{"formula": "GeSi₉C₄", "sg": "Cm", "case": "+1% biaxial strain in the (100) plane", "xc": "PET-MAD-S 1.6 (machine-learned potential)", "strain energy E_s [meV atom⁻¹]": 2.488, "average in-plane stress (σ_xx + σ_yy)/2 (tensile > 0) [GPa]": 2.732}
{"formula": "ZrGe₂SiO₈", "sg": "C2", "case": "+3% biaxial strain in the (001) plane, other dimensions held", "xc": "SevenNet-l3i5 (machine-learned potential)", "strain energy E_s [meV atom⁻¹]": 2.698, "average in-plane stress (σ_xx + σ_yy)/2 (tensile > 0) [GPa]": 0.759}
{"formula": "La₄ZnAs₄O", "sg": "P-43m", "case": "-3% biaxial strain in the (001) plane", "xc": "DFT (PBEsol)", "strain energy E_s [meV atom⁻¹]": 21.74, "average in-plane stress (σ_xx + σ_yy)/2 (tensile > 0) [GPa]": -4.947}
{"formula": "MgSc₂C₂", "sg": "P-6m2", "case": "-1% biaxial strain in the (0001) plane", "xc": "MACE-MPA-0 (machine-learned potential)", "strain energy E_s [meV atom⁻¹]": 2.206, "average in-plane stress (σ_xx + σ_yy)/2 (tensile > 0) [GPa]": -2.404}